Crystal, System, Functional, Remark, Result
"PbSnO3/SrSnO3 interface, pseudomorphic on SrSnO3(001)", -, a dielectric-dependent hybrid + SOC, -, VBO (first layer − the second layer) 1.230 eV; calculated bandgap of the first layer 3.012 eV; calculated bandgap of the second layer 4.281 eV
Pb(111) on ZrO2(001) (baddeleyite structure), -, r²SCAN+rVV10 with HSE06 band edges, -, n-SBH 1.14 eV
"WSi2(110) film on Si(111) substrate, Ni on the W site at the interface", 1.95×10¹⁴ cm⁻², DFT-r2SCAN, another sort of site lies lower; a lone dopant may differ; an idealized interface; this method failed its lab check, change in the conduction-band Schottky barrier with dopant segregation (doped − undoped) 0.02 eV
InP/amorphous SixTi1−xO2 (x = 0.7) interface, -, dielectric-dependent PBE0, a learned potential made the glass; this method failed its lab check, calculated band-gap energy of the gate insulator 7.212 eV